DFT results

Compound	Symmetry	Case	Method	Result
LaMo₂Sn₂C	P4/mmm, #123	-	GGA-PBEsol	calculated electronic band gap 0.00 eV
RaAsH	R3m	-	DSH	calculated electronic band gap 1.98 eV
RbHS	Cmcm, #63	at 3 GPa, starting from the Cmcm structure	r²SCAN	lattice parameter a 4.966 angstrom; cell length b 6.139 angstrom; c lattice constant 8.488 angstrom; ρ 3.043 g cm⁻³; ⟨dNN⟩ 1.934 angstrom; minimum distance from Rb to any other atom 3.114 angstrom
Ti2ZrMo2	R-3m	-	MACE-MPA-0 (machine-learned potential)	atomic volume 17.4 Å³/atom